Calculated properties

r2SCAN meta-GGA predicts that tetragonal Ni5InAl4 (space group P4/mmm) has a density of 6.91 g/cm³, an energy above competing phases of 28 meV/atom, a cohesive energy of 4.56 eV/atom and a states at Fermi level of 0.42 per eV per atom.
r2SCAN meta-GGA predicts that tetragonal Ba4Sc3O10 (space group I4/mmm) has a density of 5.35 g/cm³, an energy above competing phases of 91 meV/atom, a cohesive energy of 5.89 eV/atom and a states at Fermi level of 0.64 per eV per atom.
r2SCAN meta-GGA gives Nb4BeC2 (space group Cmcm) a density of 7.31 g/cm³, an energy above competing phases of -3 meV/atom, a cohesive energy of 6.92 eV/atom and a states at Fermi level of 0.35 per eV per atom.
r²SCAN+rVV10 predicts that cubic Mg4Te3Se (space group P-43m) has a density of 3.70 g/cm³, an energy above competing phases of 20 meV/atom and a cohesive energy of 3.30 eV/atom.
r²SCANh predicts that monoclinic CaZn31O16S16 (space group C2) has a density of 4.79 g/cm³ and an energy above competing phases of 81 meV/atom.
r2SCAN meta-GGA gives Tm6ReO12 (space group R-3) a density of 9.52 g/cm³ and an energy above competing phases of -11 meV/atom.
As measured, CuGaSe2 (I-42d) has a density of 5.56 g/cm³ (chalcopyrite) and a cohesive energy of 3.456 eV per atom (mass spectrometry). r²SCAN+rVV10 gives chalcopyrite CuGaSe2 (space group I-42d) a density of 5.61 g/cm³, an energy above competing phases of -40 meV/atom and a cohesive energy of 3.69 eV/atom.
r2SCAN meta-GGA predicts that Sr2Hf7O16 (space group R-3) has a density of 8.94 g/cm³, an energy above competing phases of 4 meV/atom and a cohesive energy of 7.51 eV/atom.
r2SCAN meta-GGA gives tetragonal Li2Ti2Sb2O (space group I4/mmm) a density of 4.89 g/cm³, an energy above competing phases of -20 meV/atom, a cohesive energy of 4.22 eV/atom and a states at Fermi level of 0.04 per eV per atom.
r2SCAN meta-GGA gives BaTb2O4 (space group Pnma) a density of 7.81 g/cm³ and an energy above competing phases of -30 meV/atom.
r2SCAN meta-GGA predicts that Sc3Tl (space group Pm-3m) has a density of 6.10 g/cm³, an energy above competing phases of 8 meV/atom, a cohesive energy of 3.82 eV/atom and a states at Fermi level of 0.62 per eV per atom.
r2SCAN meta-GGA predicts that Nb2Ir2GeSi (space group P21/c) has a density of 12.22 g/cm³, an energy above competing phases of 70 meV/atom, a cohesive energy of 6.70 eV/atom and a states at Fermi level of 0.20 per eV per atom.
r2SCAN meta-GGA gives TlCdI3 (space group Pnma) a density of 6.16 g/cm³, an energy above competing phases of 5 meV/atom and a cohesive energy of 2.12 eV/atom.
r2SCAN meta-GGA gives MgNi2Sb (space group Fm-3m) a density of 7.67 g/cm³, an energy above competing phases of 127 meV/atom, a cohesive energy of 3.59 eV/atom and a states at Fermi level of 0.39 per eV per atom.
r2SCAN meta-GGA predicts that hexagonal CaNb4O11 (space group P6_322) has a density of 4.72 g/cm³, an energy above competing phases of 2 meV/atom and a cohesive energy of 6.71 eV/atom.
r2SCAN meta-GGA gives Ba4Cu2O7 (space group Cmmm) a density of 5.24 g/cm³, an energy above competing phases of 105 meV/atom and a cohesive energy of 4.77 eV/atom.
r2SCAN meta-GGA predicts that trigonal GeSiTe3 (space group P-31m) has a density of 5.31 g/cm³, an energy above competing phases of 29 meV/atom, a cohesive energy of 3.14 eV/atom and a states at Fermi level of 0.48 per eV per atom.
r2SCAN meta-GGA gives rhombohedral Ti26In26N13Cl (space group R3) (no spin) a density of 6.74 g/cm³, a cohesive energy of 4.63 eV/atom and a states at Fermi level of 0.416 per eV per atom.
r²SCAN+rVV10 predicts that tetragonal Mg4Hg11MnSe16 (space group I-42m) has a density of 6.73 g/cm³, an energy above competing phases of 38 meV/atom and a cohesive energy of 2.50 eV/atom.
r2SCAN meta-GGA gives hexagonal Y2Co12P7 (space group P-6) a density of 7.34 g/cm³, an energy above competing phases of 1 meV/atom, a cohesive energy of 4.94 eV/atom and a states at Fermi level of 0.33 per eV per atom.
r2SCAN meta-GGA predicts that tetragonal Pt8Te (space group I4/mmm) has a density of 19.49 g/cm³, an energy above competing phases of 117 meV/atom, a cohesive energy of 5.25 eV/atom and a states at Fermi level of 0.94 per eV per atom.
r2SCAN meta-GGA predicts that Ag20Au15Sn (space group Pmm2) has a density of 13.77 g/cm³, an energy above competing phases of 20 meV/atom, a cohesive energy of 3.17 eV/atom and a states at Fermi level of 0.26 per eV per atom.
r²SCAN+rVV10 predicts that PuTe3 (space group Cmcm) has a density of 8.54 g/cm³, an energy above competing phases of -17 meV/atom, a cohesive energy of 3.77 eV/atom and a states at Fermi level of 0.40 per eV per atom.
r²SCAN+rVV10 gives monoclinic NaGeNbO5 (space group P2_1/c) a density of 4.40 g/cm³, an energy above competing phases of 11 meV/atom and a cohesive energy of 5.72 eV/atom.
r2SCAN meta-GGA gives tetragonal ErCu2Ge2 (space group I4/mmm) a density of 8.91 g/cm³, an energy above competing phases of -22 meV/atom and a states at Fermi level of 0.20 per eV per atom.
r2SCAN meta-GGA predicts that tetragonal ZrNiBC (space group P4/nmm) has a density of 6.73 g/cm³, an energy above competing phases of -13 meV/atom, a cohesive energy of 6.72 eV/atom and a states at Fermi level of 0.48 per eV per atom.
r2SCAN meta-GGA predicts that tetragonal CrBe16Sn7Ge8As32 (space group P-4) has a density of 4.99 g/cm³, an energy above competing phases of 30 meV/atom, a cohesive energy of 3.50 eV/atom and a states at Fermi level of 0.00 per eV per atom.
r2SCAN meta-GGA predicts that monoclinic Ag3AuCd (space group Cm) has a density of 11.80 g/cm³, an energy above competing phases of 1 meV/atom, a cohesive energy of 2.72 eV/atom and a states at Fermi level of 0.26 per eV per atom.
DFT (PBEsol) gives orthorhombic PdGe a density of 9.40 g/cm³, an energy above competing phases of -66 meV/atom and a states at Fermi level of 0.26 per eV per atom.
r2SCAN meta-GGA gives CuCd2AlSeS3 (space group Cm) a density of 4.54 g/cm³, an energy above competing phases of 45 meV/atom and a cohesive energy of 3.46 eV/atom.
DFT (PBEsol) predicts that rhombohedral Zr4MoC5 (space group R-3m) has a density of 7.13 g/cm³, an energy above competing phases of 54 meV/atom and a states at Fermi level of 0.27 per eV per atom.
r²SCAN+rVV10 predicts that tetragonal Ag2CdGeTe4 (space group I-4) has a density of 5.96 g/cm³, an energy above competing phases of 4 meV/atom and a cohesive energy of 2.87 eV/atom.